Within r2SCAN, ScBaGeF (No. 129) (+1% (110) biaxial strain) is found to have a (110) out-of-plane strain of -0.617 %.
Within r2SCAN, AlNi<sub>2</sub>AgO<sub>4</sub> (No. 121) (+2.4% (110) biaxial strain) is found to have a (110) out-of-plane strain of -3.454 %.
Within HSE06, Al<sub>2</sub>ZnSe<sub>4</sub> (No. 121) (+2% (110) biaxial strain) is found to have a (110) out-of-plane strain of -0.641 %.
Within HSE06, AgKC<sub>2</sub> (No. 123) (-1.5% (110) biaxial strain) is found to have a (110) out-of-plane strain of 0.421 %.
tetragonal GaAgS<sub>2</sub> (-3% (110) biaxial strain) was studied in HSE06, where its (110) out-of-plane strain equals 2.893 %.
rutile SnO<sub>2</sub> (No. 136) (-1% (110) biaxial strain) was studied in r2SCAN, where its (110) out-of-plane strain equals 0.393 %.
Al<sub>5</sub>ScN<sub>6</sub> (No. 115) (+0.8% (110) biaxial strain) was studied in r2SCAN, where its (110) out-of-plane strain equals -0.926 %.
Within PBEsol, ZnMnLa<sub>6</sub>N<sub>2</sub> (No. 139) (-2.4% (110) biaxial strain) is found to have a (110) out-of-plane strain of 2.069 %.
α-cristobalite GeO<sub>2</sub> (+2% (110) biaxial strain) was studied in r2SCAN, where its (110) out-of-plane strain equals -1.071 %.
Within HSE06, AgBiOSe (P4/nmm) (+3% biaxial strain in the (110) plane) is found to have a (110) out-of-plane strain of -1.742 %.
Within r2SCAN, MgAg2Cu (I4/mmm) (+1.2% biaxial strain in the (110) plane) is found to have a (110) out-of-plane strain of -1.094 %.
InZrHf (No. 129) (-3.6% (110) biaxial strain) was studied in r2SCAN, where its (110) out-of-plane strain equals 2.268 %.